Computed values

SiOCH model surface of methylated a-SiO$_2$ (2.8 Si-CH$_3$/nm², 1.4 OH/nm²), (1,3-cyclohexadiene)(methylcyclopentadienyl)iridium adsorbed, lateral cell area 1.45 nm², under 10 Pa of gas by transition-state theory on r2SCAN+rVV10 (remark: not checked against measurements; one patch of a glass that a learned potential made; the slab may have a lower form) => log10(equilibrium coverage) of the molecularly adsorbed species at 250 °C, as a fraction of sites and with reactions neglected -7.1
H-passivated Si(100)-2×1 with each dimer atom bonded to one H, bis(cyclopentadienyl)nickel adsorbed, lateral cell area 1.18 nm², under 10 Pa of gas by transition-state theory on HSE06-D3(BJ)//r2SCAN+rVV10 (remark: not checked against measurements) => log10(equilibrium coverage) of the molecularly adsorbed species at 250 °C, as a fraction of sites and with reactions neglected -7.1
unpassivated a-HfO$_2$ slab without adsorbates, bis(ethylcyclopentadienyl)ruthenium adsorbed on a full inhibitor layer of aniline (bound by aniline → C6H6N* + H*; 1.7 per nm²), lateral cell area 1.19 nm², under 10 Pa of gas by transition-state theory on ωB97M-V//r2SCAN+rVV10 (remark: not checked against measurements; crowded by its periodic images; one patch of a glass that a learned potential made; with estimated vibrations) => log10(equilibrium coverage) of the molecularly adsorbed species at 250 °C, as a fraction of sites and with reactions neglected -3.8
clean ruthenium (0001) surface, bis(cyclopentadienyl)dimethylhafnium adsorbed on a full inhibitor layer of 3-hexyne (bound by hexyne → C6H9* + ½ H2; 3.2 per nm²), less one molecule per cell,, lateral cell area 1.57 nm², under 10 Pa of gas by transition-state theory on rev-vdW-DF2//r2SCAN+rVV10 (remark: not checked against measurements; with estimated vibrations) => log10(equilibrium coverage) of the molecularly adsorbed species at 250 °C, as a fraction of sites and with reactions neglected -9.9
clean tungsten (110) surface, H2O adsorbed on a full inhibitor layer of butyltrihydroxysilane (bound by Si(nBu)(OH)3 → SiC4H11O3* + ½ H2; 5.4 per nm²), lateral cell area 1.48 nm², under 10 Pa of gas by transition-state theory on r2SCAN+rVV10 (remark: this method missed its lab check on layers' densities and losses; includes a rearrangement of the surface) => log10(equilibrium coverage) of the molecularly adsorbed species at 250 °C, as a fraction of sites and with reactions neglected -7.4
clean (110) surface of NiAl, bis(ethylcyclopentadienyl)ruthenium adsorbed, lateral cell area 0.92 nm², under 10 Pa of gas by transition-state theory on rev-vdW-DF2//r2SCAN+rVV10 (remark: not checked against measurements; crowded by its periodic images) => log10(equilibrium coverage) of the molecularly adsorbed species at 250 °C, as a fraction of sites and with reactions neglected -5.3
clean (100) surface of TiN, bis(ethylcyclopentadienyl)ruthenium adsorbed on a full inhibitor layer of 1,2-ethanedithiol (bound by ethanedithiol → C2H5S2* + ½ H2; 3.4 per nm²), less one molecule per cell,, lateral cell area 1.78 nm², under 10 Pa of gas by transition-state theory on rev-vdW-DF2//r2SCAN+rVV10 (remark: not checked against measurements; the reference layer relaxed to a lower form; with estimated vibrations) => log10(equilibrium coverage) of the molecularly adsorbed species at 250 °C, as a fraction of sites and with reactions neglected -5.2
clean cobalt (0001) surface, dicarbonyl(cyclopentadienyl)cobalt adsorbed, lateral cell area 0.84 nm², under 10 Pa of gas by transition-state theory on rev-vdW-DF2//r2SCAN+rVV10 (remark: this method missed its lab check on desorption) => log10(equilibrium coverage) of the molecularly adsorbed species at 250 °C, as a fraction of sites and with reactions neglected 0.0
bare Cu(111), dicarbonyl(cyclopentadienyl)cobalt adsorbed on a full inhibitor layer of aniline (bound by aniline → C6H6N* + ½ H2; 5.4 per nm²), less one molecule per cell,, 1.48 nm² cell, gas at 10 Pa by transition-state theory on r2SCAN+rVV10 (remark: not checked against measurements; with estimated vibrations) => log10(equilibrium coverage) of the molecularly adsorbed species at 250 °C, as a fraction of sites and with reactions neglected -9.7
Mo native oxide, modeled as a-MoO$_3$ with 4.1 OH/nm², tricarbonyl(trimethylenemethane)ruthenium adsorbed on a full inhibitor layer of butylphosphonic acid (bound by BuPO3H2 + OH* → PC4H10O3* + H2O; 3.4 per nm²), lateral cell area 1.46 nm², under 10 Pa of gas by transition-state theory on r2SCAN+rVV10 (remark: not checked against measurements; one patch of a glass that a learned potential made; with estimated vibrations) => log10(equilibrium coverage) of the molecularly adsorbed species at 250 °C, as a fraction of sites and with reactions neglected -9.3
clean platinum (111) surface, MoCl5 adsorbed on a full inhibitor layer of butanethiol (bound by BuSH → C4H9S* + ½ H2; 5.4 per nm²), lateral cell area 1.67 nm², under 10 Pa of gas by transition-state theory on rev-vdW-DF2//r2SCAN+rVV10 (remark: not checked against measurements; each molecule is taken to wait as the bound ion; the adsorbed precursor is ionized, so this holds only at about one per cell; with estimated vibrations) => log10(equilibrium coverage) of the molecularly adsorbed species at 400 °C, as a fraction of sites and with reactions neglected -5.5
amorphous-like RuO$_2$ layer on Ru(0001) with 3.8 surface OH per nm² (modelling Ru's native oxide), tetrakis(dimethylamido)hafnium adsorbed on a full inhibitor layer of butanethiol (bound by BuSH + OH* → C4H9S* + H2O; 3.8 per nm²), less one molecule per cell,, lateral cell area 1.57 nm², under 10 Pa of gas by transition-state theory on rev-vdW-DF2//r2SCAN+rVV10 (remark: not checked against measurements; its electronic state is in doubt; one patch of a glass that a learned potential made; the reference layer relaxed to a lower form; with estimated vibrations) => log10(equilibrium coverage) of the molecularly adsorbed species at 250 °C, as a fraction of sites and with reactions neglected -5.6
unpassivated a-Al$_2$O$_3$ slab without adsorbates, tricarbonyl(2,3-dimethylbutadiene)ruthenium adsorbed, lateral cell area 1.11 nm², under 10 Pa of gas by transition-state theory on HSE06-D3(BJ)//r2SCAN+rVV10 (remark: not checked against measurements; one patch of a glass that a learned potential made) => log10(equilibrium coverage) of the molecularly adsorbed species at 250 °C, as a fraction of sites and with reactions neglected -4.2
bare Rh(111), (dimethylamino)trimethylsilane adsorbed, 0.99 nm² cell, gas at 10 Pa by transition-state theory on optB88-vdW//r2SCAN+rVV10 (remark: not checked against measurements; its electronic state is in doubt; r2SCAN+rVV10's magnetism here may be an artefact) => log10(equilibrium coverage) of the molecularly adsorbed species at 250 °C, as a fraction of sites and with reactions neglected -2.8